With r2SCAN+rVV10, we obtain for the reaction B-C + H2 → B-H + H-C of one molecule with one B-C bond in SiBCN glass (H atomic fraction 8%, model stoichiometry Si₂₈B₂₄N₅₄C₈H₁₀) (at one 1.61 Å bond picked as typical, with the attacked B bonded to 2 N and 1 C, and the leaving C to 1 B and 3 Si at angles of 102°, 110° and 132° to the bond, before the molecule comes) (remark: the glass is a bond-switching model) a net Bader charge of the boron atom under attack of 2.17 e and a Bader charge on the leaving C atom of -2.74 e.

Calculations on the reaction B-O + HF → B-F + H-O of one molecule with one B-O bond in borophosphosilicate glass (BPSG) with 3 B and 2 P atoms per 14 Si atoms (Si₂₈B₆P₄O₇₅ cell) (at one 1.35 Å bond picked for a low transition state, with the attacked B bonded to 3 O, and the leaving O to 1 B and 1 Si at an angle of 155° to the bond, in the product) with r2SCAN+rVV10 (remark: the glass is a bond-switching model; other bonds change too; the molecule splits at another bond first) yield a net Bader charge of the boron atom under attack of 2.44 e, a Bader charge on the leaving O atom of -1.52 e, a net Bader charge on the reacting molecule's F of -0.84 e and a q_Bader(transferred H) of 0.70 e.